Calculations on 1T-chromium disulfide (uniaxial [1-100] strain of +2.4%) with rev-vdW-DF2 yield an a-axis lattice constant of 3.361 Å, a c of 5.263 Å, a volumetric mass density of 3.803 g/cc, a nearest-neighbor distance averaged over all atoms of 2.340 Å, a minimum first-shell coordination distance d_min of Cr of 2.340 Å and a longest Cr bond length in the first coordination shell of 2.355 Å.

Calculations on stannite copper cadmium tin selenide (No. 121) ((001) in-plane biaxial strain of +3%) with PBE (remark: doubtful) yield an out-of-plane strain normal to (001) of -3.885 %.

With rev-vdW-DF2, we obtain for Ge3C2 (No. 44) (under 8 GPa) a density of states within about 0.2 eV of the Fermi energy of 0.136 states/eV per atom.

Calculations on a 2D sheet of ZrSn2S3Se3 with r²SCAN yield a nearest-neighbor distance averaged over all atoms of 2.593 Å, an out-of-plane distance between the outermost atoms of 2.993 Å, an a-axis lattice constant of 6.533 Å and an average distance from the Zr site to its 3 nearest neighbors of 2.524 Å.